Simulation summary

We ran DFT (PBE) on Pt3Ni3GeSi2 (I-4m2) and found that its volume is 14.8 Å³/atom.